Simulation summary

rev-vdW-DF2//r2SCAN+rVV10 run on a-Al2O3 (7.2 OH/nm²), reaction GaCl3 → GaCl2* + Cl*, 1.11 nm² periodic slab model (remark: r2SCAN+rVV10 missed its lab check on barriers; a higher saddle may lie on the way; one patch of a glass that a learned potential made; other bonds change too; the slab has a lower form) finished: transition-state energy (relative to the separated reactants) = -1.47 eV
a collision-limit estimate on CCSD(T)//PBE0-D3(BJ) run on gas-phase reaction P(OiPr)3 → P(OiPr)2 + OiPr (remark: not checked against measurements) finished: log10 of an upper bound on the high-pressure rate constant in s⁻¹ (200 °C) = -23.4, log10 of an upper bound on the high-pressure rate constant in s⁻¹ (300 °C) = -15.6, log10 of an upper bound on the high-pressure rate constant in s⁻¹ (400 °C) = -10.2
DD-PBE0 on HSE06 geometries run on β-silicon nitride, pair made of P substituting for Si and P substituting for Si, charge +1, spin 1/2, about C1 symmetry, nucleus: Si with 4 N at 1.72 to 1.73 Å, 2.89 Å from the atom with the most spin (remark: this charge is never the stable one) finished: net spin on the atom (in its Voronoi cell) = 0.031 electrons
transition-state theory on optB88-vdW//r2SCAN+rVV10 run on a-SiO2 (4.1 OH/nm²), MoCl5 adsorbed on a full inhibitor layer of phenylphosphonic acid (bound by PhPO3H2 + OH* → PC6H6O3* + H2O; 3.4 per nm²), 1.45 nm² periodic slab model (remark: not checked against measurements; one patch of a glass that a learned potential made; the slab has a lower form; with estimated vibrations) finished: Arrhenius activation energy of molecular desorption (400 °C) = 0.66 eV, log10 of the rate constant of molecular desorption in s⁻¹ (250 °C) = 10.2, log10 of the rate constant of molecular desorption in s⁻¹ (400 °C) = 11.6, log10 of the rate constant of molecular desorption in s⁻¹ (550 °C) = 12.5
HSE06 on r2SCAN geometries run on amorphous InGaZnO_x (In/Ga/Zn molar ratio 3/1/2), O atom (bonded to 3 In and 1 Zn; 3.73 Å from the defect) at interstitial H (charge +1; as a hydroxyl; nearest metals Zn at 2.3 Å, Zn at 2.3 Å, In at 2.6 Å, In at 2.9 Å and In at 3.0 Å) (remark: such values missed their lab check; a learned potential made the glass) finished: quadrupole coupling C_Q of ¹⁷O = -2.80 MHz
PBEsol ΔSCF on r2SCAN+rVV10 geometries run on adsorbate-free Cu(111), Ge atom (bonded to 3 H, and to 3 Cu of the surface; one of 2 alike) of intact adsorbed Ge2H6, adsorbed at an areal density of 1.14/nm² (remark: its lab check passed, but had no case like this; partly dissociated, with a bond stretched by over 18%; a 3p hole stands in for the 3d one; at best metastable, as a reacted form is lower) finished: core-level Ge 3d5/2 binding energy (from the Fermi level, calibrated to one measured line) = 29.47 eV
harmonic transition-state theory on rev-vdW-DF2 run on reaction Ru(PhEt)(chd)* → Ru(cyclo[C(CHCH3)CHCHCHCHCH])(chd)* + H* on Ru(0001) precovered with 0.6 PhEt per nm², 1.59 nm² cell, PhEt: ethylbenzene, chd: 1,3-cyclohexadiene (remark: this method missed its lab check on clean surfaces' barriers; may be too fast, as any rise to the separated fragments isn't counted) finished: log10 of the forward rate constant in s⁻¹ (200 °C) = 10.9, log10 of the forward rate constant in s⁻¹ (300 °C) = 11.3, log10 of the forward rate constant in s⁻¹ (400 °C) = 11.6
LAK on r2SCAN geometries run on low-density amorphous InGaZnO4 (5.24 g/cm³), In atom (neighbours O at 2.05, 2.10, 2.14, 2.16 and 2.58 Å; nearest metal Zn at 3.07 Å; 2.85 Å from the defect) at an O vacancy holding two H (charge +1; as one H on metal and a hydroxyl; the missing O was bonded to 1 In, 1 Ga and 1 Zn; nearest metals Ga at 1.7 Å, Zn at 2.0 Å, Zn at 2.9 Å, In at 3.0 Å and In at 3.6 Å) (remark: not checked against measurements; a learned potential made the glass; the isotropic part lacks core polarization) finished: isotropic ¹¹⁵In hyperfine coupling = 286 MHz, principal ¹¹⁵In hyperfine value (smallest in size) = 284 MHz, principal ¹¹⁵In hyperfine value (middle in size) = 285 MHz, principal ¹¹⁵In hyperfine value (largest in size) = 290 MHz
transition-state theory on optB88-vdW//r2SCAN+rVV10 run on clean molybdenum (110) surface, MoCl5 adsorbed on a full inhibitor layer of 1-octanethiol (bound by OctSH → C8H17S* + ½ H2; 5.9 per nm²), less one molecule per cell,, 1.54 nm² periodic slab model (remark: not checked against measurements; each molecule is taken to wait as the bound ion; it binds more strongly between the inhibitors; the adsorbed precursor is ionized, so this holds only at about one per cell; the reference layer relaxed to a lower form; with estimated vibrations) finished: Arrhenius activation energy of molecular desorption (400 °C) = 1.29 eV, log10 of the rate constant of molecular desorption in s⁻¹ (250 °C) = 4.4, log10 of the rate constant of molecular desorption in s⁻¹ (400 °C) = 7.2, log10 of the rate constant of molecular desorption in s⁻¹ (550 °C) = 8.9
optB88-vdW//rev-vdW-DF2 run on loss of one Cl atom from adsorbed CH3Cl to the Ir(111) surface, leaving CH3* and Cl* (remark: the same calculation in rev-vdW-DF2 missed its lab check; a stray imaginary mode, so a lower structure may lie near; the program warned about an electronic state) finished: activation barrier from the adsorbed reactant = 1.13 eV, energy of the transition state relative to the gas-phase reactant = 0.54 eV
hybrid DFT (HSE06) run on monoclinic HfO2 (P21/c), S on O's site, on the O site with 3 Hf neighbours at a mean 2.08 Å, net spin 1 μB at charge +1 and 0 μB at charge 0 (remark: it has rearranged away from the named sites; one charge is never the lowest (negative U); the host also self-traps holes; such energies were too low in their lab check) finished: vertical emission energy if radiative (hole capture at charge 0) = 0.50 eV, vertical photoionization energy (hole release from charge +1) = 2.99 eV
LAK on r2SCAN geometries run on amorphous InGaZnO_x (In/Ga/Zn molar ratio 1/4/1), O atom (bonded to 2 Ga and 2 Zn; 2.66 Å from the defect) at an O vacancy holding one H (charge -1; as H on metal; the missing O was bonded to 3 Ga; nearest metals Ga at 1.8 Å, Ga at 2.0 Å, Ga at 2.3 Å, In at 2.8 Å and Ga at 2.9 Å) (remark: such values missed their lab check; a learned potential made the glass; metals trap two of the electrons, and in HSE06 such forms are almost never as stable as charge +1; includes a lasting rearrangement of the glass) finished: quadrupole coupling C_Q of ¹⁷O = -3.22 MHz
r2SCAN+rVV10 run on Ge(100)-p(2×2) + 18.8 O/nm², adsorbed on the bare buckled-dimer surface, in-plane supercell area: 1.28 nm2 (remark: a rebuilt layer, which a real surface needn't reach) finished: mean Bader charge before the modification (surface Ge bonded to 1 O of the added atoms) = -0.05 e, mean Bader charge after the modification (surface Ge bonded to 1 O of the added atoms) = 0.72 e, mean length of the intact back bonds to Ge before the modification (surface Ge bonded to 1 O of the added atoms) = 2.457 Å, mean length of the intact back bonds to Ge after the modification (surface Ge bonded to 1 O of the added atoms) = 2.458 Å
RPBE on r2SCAN geometries run on scandium trialuminide (Al3Sc) (Pm-3m), Fe substituting for Sc at the (111) superlattice intrinsic stacking fault (SISF), R = 1/3[-1-12] (remark: not checked against measurements; the reference site may not be converged) finished: segregation energy (on the site nearest the fault plane, negative if bound) = -0.266 eV, segregation energy (on the lowest site near the fault, negative if bound) = -0.267 eV
r2SCAN+rVV10 run on Hf(NMe2)4 adsorbed on bare monoclinic ZrO2(-111), non-dissociative adsorption, θ = 0.75 nm⁻² finished: deformation energy of the surface = 1.32 eV, deformation energy of the adsorbate = 2.54 eV, interaction energy of the deformed adsorbate and surface = -7.58 eV, nonlocal dispersion term of the adsorption energy = -1.13 eV
hybrid DFT (HSE06) run on F substituting for S in free-standing monolayer 1T-ZrS2 finished: most stable charge with Fermi level in mid gap = 1 e, highest stable charge = 1 e, lowest stable charge = 0.00 e
PBE0-D3(BJ)//ωB97X-D3(BJ) run on gas-phase dissociation InMeCl2 → InMeCl + Cl (remark: not checked against measurements) finished: bond dissociation energy at 0 K = 3.88 eV
r2SCAN+rVV10//rev-vdW-DF2 run on the reaction CN* → C* + N* on Rh(111) precovered with 6.0 N per nm², 1.01 nm² cell (remark: not checked against measurements; the layer rearranges into a lower form than its reference; the layer has a lower arrangement that the search missed; the slab's lower magnetic state isn't used) finished: reaction energy (each species adsorbed separately) = 0.58 eV
CCSD(T)//ωB97X-D3(BJ) run on appearance of O⁺ from gaseous CrOCl3 under electron impact (co-products: CrCl3 + 2 e⁻) (remark: not checked against measurements; some of this molecule's thresholds have a large triples correction) finished: thermochemical threshold energy at 0 K = 17.93 eV
hybrid DFT (HSE06) run on H_i near the a-HfO2/a-SiO2 interface, 0.8 Å inside a-SiO2 from interface 1, coordinated by 1 O (q = +1) or 1 Hf (q = -1) (remark: one site in one model) finished: net spin moment (charge state +1) = 0.00 μB, length of the H atom's shortest bond, to O (charge state +1) = 0.968 Å, intrinsic atomic orbital (IAO) charge of the H atom (charge state +1) = 0.42 e
ωB97M-V//ωB97X-D3(BJ) run on polar dissociation of an isolated RhF5 molecule to RhF4⁺ and F⁻ by electron impact (remark: not checked against measurements; a ground state's spin is unsure) finished: thermochemical threshold energy at 0 K = 10.41 eV
PBE0-D3(BJ)//ωB97X-D3(BJ) run on gas-phase dissociative ionization e⁻ + nBuOH → nPr + CH2OH⁺ + 2 e⁻, parent molecule: 1-butanol finished: thermochemical threshold energy at 0 K = 11.13 eV
DD-RSH-CAM run on diamond cubic silicon (Fd-3m), substitutional Sr (remark: not converged with the cell's size) finished: zero phonon line (electron capture at charge +1) = 0.62 eV, relaxation energy (electron capture at charge +1) = 0.06 eV, emission peak if radiative (electron capture at charge +1) = 0.57 eV, emission width at 300 K (electron capture at charge +1) = 0.13 eV
DFT (r2SCAN) run on tungsten (W) (Im-3m), isolated 1.11 nm thick (100) slab, 7 monolayers (remark: not checked against measurements; the relaxation wasn't fully converged; magnetic here, unlike the bulk, perhaps spuriously) finished: excess energy over the bulk crystal (0 K) = 0.787 eV/atom, excess energy per nominal surface area (0 K) = 4.38 J/m²
scalar-relativistic CCSD(T) run on potassium–platinum neutral-atom pair in isolation, lowest electronic state found, head-on collision, vs. center-of-mass energy (remark: not checked against measurements) finished: distance of closest approach (at 300 eV) = 0.851 Å, distance of closest approach (at 1000 eV) = 0.621 Å, distance of closest approach (at 3000 eV) = 0.439 Å
DFT (PBEsol) run on silicon-doped ZrO2, antipolar orthorhombic phase (Pbca), dopant concentration 6.25% of cation sites, Zr30Si2O64 SQS supercell, one configuration, matched to the polar phase's (001) plane at -2% biaxial strain, own lowest-energy orientation (remark: not checked against measurements) finished: shortest edge of the pseudocubic cell = 4.938 Å, middle edge of the pseudocubic cell = 5.103 Å, longest edge of the pseudocubic cell = 5.184 Å
hybrid DFT (HSE06) run on wurtzite zinc oxide, Co substituting for Zn, charge 0, spin 3/2, about C3v symmetry, nucleus: Co with 4 O at 1.97 to 1.99 Å, part of the defect and with the most spin (remark: not checked against measurements) finished: quadrupole coupling eQVzz/h of ⁵⁹Co = -4.49 MHz, field-gradient asymmetry η = 0.00
DFT (r2SCAN) run on 4H-silicon carbide, pair made of P substituting for C and an interstitial O atom, 4H polytype, charge -1, Cs symmetry, local vibrational mode: the only one found about its light atoms, mainly a stretch of Si-O (remark: the structure may be metastable in r2SCAN) finished: harmonic wavenumber = 1022 cm-1, harmonic wavenumber (¹⁸O in place of ¹⁶O at the defect's O) = 1001 cm-1, harmonic wavenumber (¹³C in place of ¹²C at a nearby C) = 1016 cm-1
rev-vdW-DF2 run on (CH3)3CN* on Si-terminated tetragonal WSi2(112), periodic surface cell of 1.66 square nanometres finished: work function (0.6 per nm²) = 4.21 eV, mean Bader charge per adsorbate (0.6 per nm²) = -1.42 e, work function (1.2 per nm²) = 3.90 eV, mean Bader charge per adsorbate (1.2 per nm²) = -1.44 e, work function (1.8 per nm²) = 3.61 eV, mean Bader charge per adsorbate (1.8 per nm²) = -1.45 e
PBEsol + Boltzmann transport with a constant mean free path run on diniobium carbide (Nb2C) (P-3m1), relaxed using the r2SCAN functional (remark: not checked against measurements; the lattice has imaginary phonons at 295 K in one or more functionals) finished: transverse orbital magnetoresistance Δρ/ρ (averaged over three axes, with field times mean free path at 100 T nm) = 3.1 %, transverse orbital magnetoresistance Δρ/ρ (averaged over three axes, with field times mean free path at 1000 T nm) = 97 %, longitudinal orbital magnetoresistance Δρ/ρ (averaged over three axes, with field times mean free path at 100 T nm) = 1.8 %, longitudinal orbital magnetoresistance Δρ/ρ (averaged over three axes, with field times mean free path at 1000 T nm) = 38 %
r2SCAN+rVV10 run on amorphous SiBCN containing 8 atomic percent hydrogen (modeled as Si28B24N54C8H10), reaction Si-C + NH3 → Si-NH2 + H-C of one molecule with one Si-C bond, product geometry after breaking one typical 1.88 Å bond that joined the target Si (neighbors: 3 N, 1 C) to the leaving C (neighbors: 1 B, 3 Si, angles to this bond 77°, 99° and 115°) (remark: the glass is a bond-switching model) finished: distance from the attacked Si to the leaving C = 3.26 Å, distance from the attacked Si to the molecule's N = 1.70 Å, distance from the molecule's N to the transferred H = 3.98 Å, distance from the leaving C to the transferred H = 1.10 Å
hybrid DFT (HSE06) run on a Si dangling bond (backed by three C) with added H near the interface of SiO2 on 4H-SiC(11-20), 0.8 Å into the 4H-SiC from interface 1 (remark: one site in one model) finished: net spin moment (charge state +1) = 1 μB, largest Hirshfeld spin of one atom, on C (charge state +1) = 0.24 μB